{"compound": "BiCu2SbS4", "space_group": "P21/m", "system": "(013) surface", "method": "r²SCAN+D4", "surface formation energy [J/m^2]": 0.43}
{"compound": "Mg2Pt7Au", "space_group": "P4/mmm, tetragonal", "system": "(115) slab", "method": "r2SCAN", "surface formation energy [J/m^2]": 1.51}
{"compound": "Sr8O7(O2)", "space_group": "C2/c", "system": "(100) surface", "method": "r2SCAN", "surface formation energy [J/m^2]": 1.65}
{"compound": "Hf2N2Te", "space_group": "P-3m1, trigonal", "system": "(10-12) slab", "method": "r²SCAN+rVV10", "surface formation energy [J/m^2]": 1.07}
{"compound": "TaNb2O6", "space_group": "P21/c", "system": "(100) surface", "method": "r2SCAN", "surface formation energy [J/m^2]": 1.24}
{"compound": "Cs3BAs2", "space_group": "C2/c, monoclinic", "system": "(111) slab", "method": "r²SCAN+rVV10", "surface formation energy [J/m^2]": 0.27}
{"compound": "Pb5Bi4Te5", "space_group": "Imm2, orthorhombic", "system": "(010) slab", "method": "r²SCAN+rVV10", "surface formation energy [J/m^2]": 0.34}
{"compound": "In5SbAs2P2", "space_group": "C2, monoclinic", "system": "(22-3) slab", "method": "r²SCAN+rVV10", "surface formation energy [J/m^2]": 0.71}
{"compound": "LiSn4Se8", "space_group": "F-43m, cubic", "system": "(111) slab", "method": "r2SCAN", "surface formation energy [J/m^2]": 0.19}
{"compound": "HfCu", "space_group": "Cmcm, orthorhombic", "system": "(111) slab", "method": "r2SCAN", "surface formation energy [J/m^2]": 1.80}
{"compound": "LuAl3Te6", "space_group": "P-31c, trigonal", "system": "(21-30) slab", "method": "r²SCAN+rVV10", "surface formation energy [J/m^2]": 0.42}
{"compound": "lithium metaarsenate", "space_group": "R3c, rhombohedral", "system": "(11-26) slab", "method": "r2SCAN", "surface formation energy [J/m^2]": 0.65}
{"compound": "Ca7ZnMn8Te8O48", "space_group": "P312, trigonal", "system": "(0001) slab", "method": "r²SCAN+U", "surface formation energy [J/m^2]": 1.02}
{"compound": "Li3Ti3Ta5Ir8Si8", "space_group": "R3m, rhombohedral", "system": "(01-18) slab", "method": "r2SCAN", "remark": "may be polar", "surface formation energy [J/m^2]": 2.09}
{"compound": "La3O4", "space_group": "P-3m1, trigonal", "system": "(0001) slab", "method": "r2SCAN", "surface formation energy [J/m^2]": 0.80}
{"compound": "Sr3CuNb2O9", "space_group": "C2/m, monoclinic", "system": "(110) slab", "method": "r²SCAN+U+rVV10", "surface formation energy [J/m^2]": 1.31}
{"compound": "pyrochlore Ca2Ru2O7", "system": "(110) slab", "method": "r2SCAN", "surface formation energy [J/m^2]": 1.32}
{"compound": "Sr2BeSb2", "space_group": "I-42d", "system": "(100) surface", "method": "r²SCAN+rVV10", "remark": "may be polar", "surface formation energy [J/m^2]": 0.90}
{"compound": "BiPO4", "space_group": "P21/m", "system": "(010) surface", "method": "r²SCAN+rVV10", "surface formation energy [J/m^2]": 0.57}
{"compound": "Sc3Ag2Zn2", "space_group": "I4/mmm, tetragonal", "system": "(112) slab", "method": "r2SCAN", "surface formation energy [J/m^2]": 1.44}
{"compound": "Pt3CuAg5", "space_group": "Cmcm, orthorhombic", "system": "(041) slab", "method": "r²SCAN+rVV10", "surface formation energy [J/m^2]": 1.55}
{"compound": "tantalum monoboride", "space_group": "Cmcm, orthorhombic", "system": "(041) slab", "method": "PBEsol", "surface formation energy [J/m^2]": 3.86}
{"compound": "MgFe2Ir4Al", "space_group": "P4/mmm", "system": "(100) surface", "method": "r2SCAN", "surface formation energy [J/m^2]": 2.43}
{"compound": "Cs2CaCl4", "space_group": "Pnma", "system": "(011) surface", "method": "r2SCAN", "remark": "perhaps lowered by a distortion", "surface formation energy [J/m^2]": 0.13}
{"compound": "BaCa(O2)2", "space_group": "P21/c", "system": "(010) surface", "method": "r2SCAN", "surface formation energy [J/m^2]": 0.56}
{"compound": "LaCo2Al9", "space_group": "P6/mmm, hexagonal", "system": "(30-31) slab, NSP calculation", "method": "r2SCAN", "surface formation energy [J/m^2]": 1.42}
{"compound": "YSn4Te2", "space_group": "P-3m1, trigonal", "system": "(0001) slab", "method": "PBEsol", "surface formation energy [J/m^2]": 0.03}
{"compound": "Y3Ni2RhSb3", "space_group": "Imm2, orthorhombic", "system": "(001) slab, NSP calculation", "method": "r2SCAN", "surface formation energy [J/m^2]": 1.18}
{"compound": "Ag2CdSiTeSe3", "space_group": "Cm, monoclinic", "system": "(010) slab", "method": "r2SCAN", "surface formation energy [J/m^2]": 0.38}
{"compound": "MnFe6Co", "space_group": "R-3m", "system": "(0001) surface", "method": "r2SCAN", "surface formation energy [J/m^2]": 2.64}
{"compound": "stannite Cu2HgSnSe4", "system": "(112) slab", "method": "r2SCAN", "surface formation energy [J/m^2]": 0.38}
{"compound": "Sc2Rh3Ga9", "space_group": "C2/c, monoclinic", "system": "(310) slab", "method": "r2SCAN", "surface formation energy [J/m^2]": 1.57}